DFT results

crystal; symmetry; system; method; remark; result
reaction Co(Cp)* + H* → Co* + CpH* on Co/Si-terminated CoSi2(110); -; -; harmonic transition-state theory on optB88-vdW//rev-vdW-DF2; "the same calculation in rev-vdW-DF2 missed its lab check on barriers; the saddle is only one stage's, and another may be higher; DFT didn't follow the whole path"; "log10(kf/s⁻¹) at 200 °C, per site at unit coverages 4.8; log10(kf/s⁻¹) at 300 °C, per site at unit coverages 6.5; log10(kf/s⁻¹) at 400 °C, per site at unit coverages 7.6; 300 °C reverse rate constant per site at unit coverages, log10(k/s⁻¹) 1.3"
otherwise clean GaAs(110); -; reaction H* + H* → H2(g) (recombinative desorption) at two bonded surface atoms (Ga-H and N-H), 1.35 nm² cell; r2SCAN+rVV10; not checked against measurements; "energy change of reaction, final state = separated products 1.18 eV; reaction energy ΔE before by-product desorption, products adsorbed 1.10 eV; desorption energy of the gas-phase product 0.09 eV"
substitutional nitrogen (N_O) with additional fluorine near the a-HfO2/a-In2O3 heterointerface; -; 2.3 Å into the amorphous In2O3 from interface 1; r²SCAN; "one site in one model; the glass itself may hold the carrier; includes a wider rearrangement of the stack; an unsure charge correction; the same calculation in HSE06 missed its lab check"; thermodynamic charge-state transition energy (+6/+4) measured from the valence band top of amorphous In2O3 0.20 eV
elementary step Si3H8* → SiH3SiHSiH3* + H* on the Ni/Si-terminated NiSi(111) surface precovered by 1.3 iPr-amd nm⁻²; -; 1.54 nm² cell, iPr-amd: N,N'-diisopropylacetamidinate; r2SCAN+rVV10//rev-vdW-DF2; "the same calculation in rev-vdW-DF2 missed its lab check on clean surfaces' barriers; an adsorbed state may be short-lived; a lower path, on which other bonds change too, may exist"; reverse activation energy relative to the separately adsorbed products 1.90 eV
amorphous InGaZnO_x (In/Ga/Zn molar ratio 1/4/1); -; Ga atom (bonded to 5 O at 1.89 to 2.08 Å), defect-free, quenched sample 6; r2SCAN with semicore states; "such values missed their lab check; a learned potential made the glass; the sign means little, as η is near 1"; C_Q(⁷¹Ga) -11.1 MHz
amorphous InGaZnO_x (In/Ga/Zn molar ratio 4/1/1); -; "In atom (with a share of the trapped electrons; neighbours O at 2.07, 2.22, 2.26 and 2.28 Å; nearest metal In at 2.83 Å; 1.9 Å from the defect) at an O vacancy holding one H (charge -1; as H on metal; the missing O was bonded to 3 In and 1 Zn; nearest metals In at 1.9 Å, Zn at 2.2 Å, In at 2.3 Å, In at 2.5 Å and Ga at 3.2 Å)"; HSE06 on r2SCAN geometries; "such values missed their lab check, which had only other elements; a learned potential made the glass; it may ionize in a larger cell; metals trap two of the electrons, and in HSE06 such forms are almost never as stable as charge +1"; "¹¹⁵In nuclear quadrupole coupling constant (C_Q) -372 MHz; EFG asymmetry parameter η 0.48"
beta-Ga2O3; C2/m; S on O's site next to a vacancy of O, on the O site with 3 Ga neighbours at a mean 1.91 Å and the O site with 3 Ga neighbours at a mean 1.91 Å, net spin 1 μB at charge +1 and 0 μB at charge 0, in a metastable form at charge 0; HISS; "one charge is never the lowest (negative U); such values missed their lab check"; "ΔE_rel at q = +1, initial geometry q = 0 1.99 eV; ΔE_rel at q = 0, initial geometry q = +1 1.45 eV"
a-InGaZnO (In:Ga:Zn = 1:1:2) with one O atom replaced by Cl; -; at an O site originally bonded to Zn at 1.94 Å, Zn at 2.00 Å, In at 2.12 Å, Ga at 2.14 Å; HSE06; "a learned potential made the glass; not checked against measurements; one site in one model; includes a lasting rearrangement of the glass"; Fermi level, counted upwards from the conduction band minimum, at which the ion takes two electrons and parts into a neutral O vacancy and a distant ion (charge +1) 0.34 eV
α-cristobalite SiO2(101) with 4.9 single silanols per nm²; -; reaction O-H* + Al(OiPr)3 → O-Al(OiPr)2* + iPrOH (first ligand exchange), 1.63 nm² cell; r2SCAN+rVV10; -; "ZPE correction to the activation energy relative to the adsorbed state -0.14 eV; ΔZPE (separated reactants → transition state) -0.11 eV; zero-point vibrational energy (ZPVE) correction to the adsorption energy prior to reaction 0.03 eV; zero-point energy correction to the reaction energy (separated reactants to separated products) 0.01 eV"
α-Al2O3; R-3c; La on Al's site next to Si on Al's site, charge 0, spin 1/2, about C1 symmetry, nucleus: Si with 3 O at 1.69 to 1.72 Å, part of the defect and with the most spin; r2SCAN on HSE06 geometries; "this charge is never the stable one; the isotropic part lacks core polarization"; "Fermi-contact hyperfine coupling a for silicon-29 -2097 MHz; anisotropic ²⁹Si hyperfine constant b (A∥ = a + 2b) -50.2 MHz"
pristine (10-10) facet of GaN; -; recoil ejection of N from the surface, kick along the outward normal to the N atom, which has 3 N-Ga bonds to the surface and is outermost, 0.99 nm² cell at 0 K, one trajectory after a recoil of 8.135 eV; r2SCAN molecular dynamics; -; "nitrogen height increase Δh at 68.63 fs 3.56 Å; nitrogen height increase Δh at 87.64 fs 4.03 Å"
bare TiN(100); -; "surface N atom (bonded to 5 Ti, and to Si of the adsorbate; 0.2 Å above the adsorbate-free surface's top heavy atom) beside the adsorbed product of the step SiH2(NHtBu)2 → SiH2(NHtBu)* + NHtBu*, coverage 0.86 per nm²"; r2SCAN ΔSCF on r2SCAN+rVV10 geometries; "its lab check passed, but had no case like this; the program warned about the relaxation's electronic state; the product may have lower forms"; "N 1s BE (vs. EF, one-point calibration to experiment) 397.79 eV; ΔEB(N 1s) relative to the substrate line 0.57 eV; initial-state component of the N 1s binding energy shift with respect to the substrate line 0.21 eV; N 1s core-level shift from the substrate line (final-state part only) 0.36 eV"
the gas-phase dissociation Sc(NH2)(OEt)2⁻ → Sc(NH2)(OEt) + OEt⁻; -; -; ωB97M-V//ωB97X-D3(BJ); not checked against measurements; dissociation energy D_0 3.54 eV
amorphous Ta40W35Si25 with one Ta atom replaced by Y; -; mean over sites; RPBE on r2SCAN geometries; "not checked against measurements; a learned potential made the glass; only 2 sites gave a value"; substitution energy with bulk Y and bulk Ta as reference states 1.34 eV
Si0.5Ge0.5(100)-(2×1), with one Cl on each dimer atom; -; "O atom (bonded to 2 Si of the surface; O-surface Si 1.62 to 1.64 Å) of reacted O3 (split into 2 × O (on Si) and O (on Ge and Si)), coverage 0.82 per nm²"; r2SCAN on r2SCAN+rVV10 geometries; "one random arrangement of the alloy; other products may be lower"; "ground-state Bader charge of O -1.65 e; net Bader charge of the core-ionized oxygen atom, core-hole charge included -0.97 e; adsorbate's uptake of Bader electrons in response to core ionisation (overstates the charge transfer) 0.33"
rhombohedral LaAlO3; R-3c; Mg on Al's site next to interstitial H, charge 0, atom: O with 1 Al at 1.84 Å, 1 Mg at 2.00 Å and 4 La at 2.54 to 2.87 Å, 2.0 Å from the defect; PBEsol ΔSCF on r2SCAN geometries; such values missed their lab check; ΔBE(O 1s) vs. defect-free bulk -0.39 eV
β-Si3N4(0001) with 6.0 NH2 and 6.0 NH per nm²; -; reaction N-H* + AlMeCl2 → N-AlCl2* + CH4 (first ligand exchange), 1.50 nm² cell; HSE06-D3(BJ)//r2SCAN+rVV10 with a ωB97M-V cluster correction; not checked against measurements; "binding energy of the reactant to the surface (negative if bound) -2.18 eV; overall reaction energy ΔE (isolated reactants → isolated products) -1.42 eV; ΔE_rxn from separated reactants to products still adsorbed on the surface -1.60 eV; E_des of the gas-phase product 0.18 eV"
HfZrO4; Pc; F on O's site next to Y on Zr's site, polar orthorhombic phase, Hf and Zr in alternate (001) planes, charge -1, spin 1/2, on the O site with 1 Hf and 2 Zr at a mean 2.11 Å, about C1 symmetry, nucleus: O with 2 Hf at 2.14 to 2.18 Å and 2 Zr at 2.14 to 2.18 Å, 2.18 Å from the atom with the most spin; DD-PBE0 on HSE06 geometries; this charge is never the stable one; "¹⁷O hyperfine coupling (Axx + Ayy + Azz)/3 -1.86 MHz; ¹⁷O dipolar hyperfine coupling T (A∥ = a_iso + 2T) -6.48 MHz; ¹⁷O CQ -0.80 MHz; spin-up minus spin-down electron count in the atom's Voronoi cell 0.078 electrons"
clean (111) surface of copper; -; "surface Cu atom (bonded to 9 Cu, and to O of the adsorbate; 0.2 Å above the adsorbate-free surface's top heavy atom) beside intact adsorbed AlMe2(OiPr), coverage 0.67 per nm²"; r2SCAN ΔSCF on r2SCAN+rVV10 geometries; its lab check passed, but had no case like this; "Cu 2p3/2 BE (vs. EF, one-point calibration to experiment) 932.44 eV; ΔEB(Cu 2p3/2) relative to the substrate line -0.37 eV; initial-state component of the Cu 2p3/2 binding energy shift with respect to the substrate line -0.26 eV; Cu 2p3/2 core-level shift from the substrate line (final-state part only) -0.11 eV"
3C-SiC (F-43m) with In on 6.25% of the C sites (3.0×10²¹ cm⁻³); -; periodic array of neutral dopants, at the undoped r2SCAN lattice, no spin-orbit coupling; LAK on r2SCAN geometries; "not checked against measurements; the valence band edge is ill-defined"; "theoretical average energy of the spin-majority In p gap state, referenced to the valence-band maximum 1.31 eV; theoretical majority-spin In p in-gap band minimum relative to the VBM 0.86 eV; theoretical upper band edge of the in-gap In p level (majority spin) above the VB edge 1.74 eV; occupation of the in-gap majority-spin In p state 100 %; In site projection of the spin-majority In p-derived gap state 32 %"
H loss from Si3H8* to form SiH3SiHSiH3* and H* on the Si-terminated (112) facet of tetragonal-phase WSi2 already carrying 14.5 Si adatoms per nm²; -; 1.24 nm² cell; optB88-vdW//rev-vdW-DF2; "not checked against measurements; the surface itself rearranges; the layer rearranges into a lower form than its reference; an adsorbed state may be short-lived; the search may have missed a lower arrangement of the layer"; energy of reaction with all species adsorbed separately -1.35 eV
Ca+Sn co-substituted GaN in the zinc blende structure (cation site fractions: Ca 25%, Sn 25%); -; stress-free, one quasi-random Ga24Ca12Sn12N48 cell; r²SCAN; the same calculation in HSE06 missed its lab check; theoretical bandgap (counting any defect levels) 0.42 eV
Cl_O defect in a-In-Ga-O (In/Ga = 2/1); -; mean over sites; HSE06; "a learned potential made the glass; not checked against measurements; a lower hop is often missed; one hop doesn't show how mobile it is"; lowest single-hop migration barrier of Cl, charge +1 1.63 eV
amorphous InGaZnO_x (In/Ga/Zn molar ratio 1/3/6); -; "O atom (bonded to 4 Zn; 2.70 Å from the defect) at interstitial H (charge -1; as H on metal; nearest metals Zn at 1.7 Å, Zn at 1.7 Å, Zn at 3.1 Å, Zn at 3.1 Å and Zn at 3.3 Å)"; r²SCAN; "such values missed their lab check; a learned potential made the glass; usually not the lowest form at this charge"; "C_Q (e²qQ/h) of ¹⁷O 2.33 MHz; EFG asymmetry parameter η 0.37"